Computed values

formula & symmetry & case & theory & remark & result \\
\hline
GaCu$_{2}$PdSc$_{4}$ & No. 166 & neutral $\mathrm{Ga_{Sc}}$ (8-fold site), relative to the pure elements, supercell of 32 atoms & HSE06 & doubtful: it includes the strain energy of another functional's geometry & defect formation enthalpy ΔH$_{f}$ 0.7 eV \\
Zn$_{4}$FeZr & No. 216 & - & HSE06 & - & theoretical largest eigenvalue gap in the neighborhood of the Fermi level 0.390 eV; theoretical E$_{LUMO}$ − E$_{HOMO}$ 0.390 eV \\
In$_{2}$Si$_{2}$O$_{7}$ & No. 12 & $\mathrm{Li_{In}}$, site fraction 1/6 & r2SCAN+rVV10 & doubtful: it includes the strain energy of another functional's geometry & energy of substitution 4.7 eV \\
PdMnNb$_{2}$ & No. 123 & $\mathrm{Pt_{Pd}}$, site fraction 1/8 & r²SCAN & - & energy of substitution -0.7 eV \\
Ga$_{5}$YLa$_{4}$ (110) surface & No. 123 & slab thickness = 10.3 Å & HSE06 & - & WF 2.9 eV \\
Ta$_{2}$CuO$_{6}$ & No. 71 & - & r²SCAN & - & a-axis lattice constant 7.452 angstrom; lattice parameter b 7.548 angstrom; c 7.563 angstrom \\
Ra2YOsO6 & I4/mmm & neutral Y-on-Ra antisite, 40-atom cell, from the pure elements & r2SCAN+rVV10 & not the ground state & defect formation enthalpy ΔH$_{f}$ 0.8 eV \\
Ga$_{5}$Co & No. 140 & - & AM05 & - & N(E) within ~0.4 eV of E$_{F}$ 0.360 states/eV per atom \\
OsLa$_{6}$I$_{10}$ & No. 2 & neutral $\mathrm{Os_{i}}$, relative to the pure elements, supercell of 34 atoms & r²SCAN & - & defect formation enthalpy ΔH$_{f}$ 2.4 eV \\
MoScO$_{4}$F (110) surface & No. 12 & slab thickness = 10.5 Å & HISS & doubtful: it includes the strain energy of another functional's geometry & surface energy per unit area 0.6 J m-2 \\
Hf$_{3}$S$_{5}$Te & No. 157 & nanosheet, 2-layer slab & rVV10 & - & average electron effective mass 0.44 mₑ \\
AgSrO$_{2}$ & No. 123 & $\mathrm{Au_{Ag}}$, site fraction 1/8 & r²SCAN & - & N(E) within ~0.4 eV of E$_{F}$ 0.128 states/eV per atom \\